Computed values

| compound | symmetry | case | theory | result |
|---|---|---|---|---|
| chalcopyrite silver gallium selenide | - | 2p core orbital of gallium, reference: gallium, in space group 64 | DFT (r2SCAN) | core-level-to-VBM binding energy difference 1117.04 eV; chemical shift of the core level 0.64 eV; initial-state core-level shift -0.19 eV; final-state contribution to the core-level shift 0.84 eV |
| Ba$_2$CuO$_7$Si$_2$ | P$\bar{4}$2$_1$m | 2p3/2 core orbital of silicon | hybrid DFT (HSE06) | core-level-to-VBM binding energy difference 98.39 eV |
| hexagonal strontium nickelate | - | 2p core orbital of nickel, reference: NiAl, in space group 221 | DFT (r2SCAN) | core-level-to-VBM binding energy difference 854.81 eV; chemical shift of the core level 2.01 eV; initial-state core-level shift 1.09 eV; final-state contribution to the core-level shift 0.93 eV |
| ordered Sn$_{0.25}$Ge$_{0.75}$O$_2$ | Immm | 3d core orbital of germanium, reference: germanium, in space group 227 | DFT (r2SCAN) | core-level-to-VBM binding energy difference 29.57 eV; chemical shift of the core level 0.21 eV; initial-state core-level shift -0.72 eV; final-state contribution to the core-level shift 0.93 eV |
| Cd$_2$MgSSe$_2$ | Cmc2$_1$ | 3d core orbital of selenium, reference: 2H-NbSe2, in space group 194 | DFT (r2SCAN) | core-level-to-VBM binding energy difference 52.82 eV; chemical shift of the core level -0.28 eV; initial-state core-level shift -1.13 eV; final-state contribution to the core-level shift 0.85 eV |
| PtSSn | Pca2$_1$ | 2p core orbital of sulfur, reference: 2H-TaS2, in space group 194 | DFT (r2SCAN) | core-level-to-VBM binding energy difference 161.58 eV; chemical shift of the core level 0.77 eV; initial-state core-level shift 0.81 eV; final-state contribution to the core-level shift -0.04 eV |
| CuIn2AsTe2 | I-4m2 | As 3d core level, reference: arsenic, in space group 166 | DFT (r2SCAN) | core-level-to-VBM binding energy difference 40.82 eV; chemical shift of the core level -0.88 eV; initial-state core-level shift -1.02 eV; final-state contribution to the core-level shift 0.14 eV |
| weberite-type La$_3$O$_7$Ta | - | 3d5/2 core orbital of lanthanum | hybrid DFT (HSE06) | core-level-to-VBM binding energy difference 826.83 eV |
| magnesium acetylide (MgC$_2$) | P4$_2$/mnm | 1s core orbital of carbon, reference: graphite, in space group 194 | DFT (r2SCAN) | core-level-to-VBM binding energy difference 281.26 eV; chemical shift of the core level -3.14 eV; initial-state core-level shift -3.71 eV; final-state contribution to the core-level shift 0.57 eV |
| Sr2SnO4 | Cmce | O 1s core level | hybrid DFT (HSE06) | core-level-to-VBM binding energy difference 526.24 eV |
| Ruddlesden–Popper O$_{10}$Sr$_4$Ti$_3$ | - | 2p3/2 core orbital of titanium | hybrid DFT (HSE06) | core-level-to-VBM binding energy difference 455.45 eV |
| indium monosulfide (InS) | I4/mmm | 2p3/2 core orbital of sulfur | hybrid DFT (HSE06) | core-level-to-VBM binding energy difference 160.74 eV |
| Cu$_2$O$_3$Sr | Cmmm | 1s core orbital of oxygen, reference: IrO2, in space group 136 | DFT (r2SCAN) | core-level-to-VBM binding energy difference 528.71 eV; chemical shift of the core level -1.29 eV; initial-state core-level shift -2.09 eV; final-state contribution to the core-level shift 0.80 eV |
| ordered Hf$_{0.5}$Zr$_{0.5}$O$_2$ | P2$_1$ | 3d5/2 core orbital of zirconium | hybrid DFT (HSE06) | core-level-to-VBM binding energy difference 178.13 eV |
| cubic zirconium vanadate | Pa$\bar{3}$ | 2p3/2 core orbital of vanadium | hybrid DFT (HSE06) | core-level-to-VBM binding energy difference 514.10 eV |
| KHoBeF6 | P21/m | Be 1s core level | hybrid DFT (HSE06) | core-level-to-VBM binding energy difference 109.07 eV |
| ordered In$_{0.25}$Ga$_{0.75}$N | Cm | 3d core orbital of indium, reference: indium, in space group 139 | DFT (r2SCAN) | core-level-to-VBM binding energy difference 442.99 eV; chemical shift of the core level -0.91 eV; initial-state core-level shift -2.10 eV; final-state contribution to the core-level shift 1.19 eV |
| pyrochlore scandium disilicate | - | 2p core orbital of silicon, reference: silicon, in space group 227 | DFT (r2SCAN) | core-level-to-VBM binding energy difference 100.01 eV; chemical shift of the core level 1.22 eV; initial-state core-level shift -0.50 eV; final-state contribution to the core-level shift 1.72 eV |
| Pb2ZrTiO6 | I4mm | O 1s core level | hybrid DFT (HSE06) | core-level-to-VBM binding energy difference 526.89 eV |
| yttrium thiophosphate (YPS$_4$) | I4$_1$/acd | 2p3/2 core orbital of phosphorus | hybrid DFT (HSE06) | core-level-to-VBM binding energy difference 130.46 eV |
| ordered In$_{0.25}$Ga$_{1.75}$O$_3$ | P$\bar{1}$ | 2p3/2 core orbital of gallium | hybrid DFT (HSE06) | core-level-to-VBM binding energy difference 1111.85 eV |
| chalcopyrite In$_{0.5}$Ga$_{0.5}$P | - | 3d5/2 core orbital of indium | hybrid DFT (HSE06) | core-level-to-VBM binding energy difference 441.09 eV |
| PZT 75/25 (Pb$_4$Zr$_3$TiO$_{12}$) | I4mm | 2p3/2 core orbital of titanium | hybrid DFT (HSE06) | core-level-to-VBM binding energy difference 455.70 eV |
| AlBCu$_2$S$_4$ | I$\bar{4}$ | 2p3/2 core orbital of copper | hybrid DFT (HSE06) | core-level-to-VBM binding energy difference 929.53 eV |
| 2H-silicon carbide | - | 1s core orbital of carbon | hybrid DFT (HSE06) | core-level-to-VBM binding energy difference 280.93 eV |
| B-tantalum pentoxide | - | 1s core orbital of oxygen, reference: IrO2, in space group 136 | DFT (r2SCAN) | core-level-to-VBM binding energy difference 528.01 eV; chemical shift of the core level -1.99 eV; initial-state core-level shift -3.40 eV; final-state contribution to the core-level shift 1.41 eV |
| Ag$_2$MgS$_4$Sn | I$\bar{4}$ | 2p3/2 core orbital of sulfur | hybrid DFT (HSE06) | core-level-to-VBM binding energy difference 160.50 eV |
| AlS$_5$ScSr$_2$ | Cmc2$_1$ | 2p core orbital of scandium, reference: scandium, in space group 194 | DFT (r2SCAN) | core-level-to-VBM binding energy difference 399.32 eV; chemical shift of the core level 1.02 eV; initial-state core-level shift -0.50 eV; final-state contribution to the core-level shift 1.52 eV |
| Ba$_5$Mn$_4$O$_{21}$Y$_8$ | I4/m | 1s core orbital of oxygen | hybrid DFT (HSE06) | core-level-to-VBM binding energy difference 527.84 eV |
| skippenite (Bi$_2$Se$_2$Te) | - | 4f7/2 core orbital of bismuth | hybrid DFT (HSE06) | core-level-to-VBM binding energy difference 156.08 eV |
| R-niobium pentoxide | - | 1s core orbital of oxygen | hybrid DFT (HSE06) | core-level-to-VBM binding energy difference 526.74 eV |
| Bi2MgHfO6 | P21/c | O 1s core level, reference: IrO2, in space group 136 | DFT (r2SCAN) | core-level-to-VBM binding energy difference 528.10 eV; chemical shift of the core level -1.90 eV; initial-state core-level shift -2.95 eV; final-state contribution to the core-level shift 1.05 eV |